Calculated properties

Calculations on Si_As in Fe3As (No. 223) (substitution level 1/8) with SCAN+rVV10 (remark: doubtful) yield a net spin moment of the cell of 60.28 μB.
With SevenNet-l3i5 (machine-learned potential), we obtain for a neutral Te vacancy (site 3 of 3) in Hf2Pt2Se5Te3 (Pm) (24-atom cell, from the pure elements) (remark: doubtful: it includes the strain energy of another functional's geometry) a defect formation energy of 1.1 eV.
With r²SCAN+SOC, we obtain for a neutral Ag vacancy in AuAg2 (I4/mmm) (27-atom cell, Au-rich) (remark: doubtful: it includes the strain energy of another functional's geometry) a defect formation energy of 0.6 eV.
Calculations on Hg_Zn (site 4 of 7) in Zn7CdS8 (No. 6) (substitution level 1/14) with r²SCAN+SOC (remark: doubtful: it includes the strain energy of another functional's geometry) yield a substitution energy of 1.6 eV.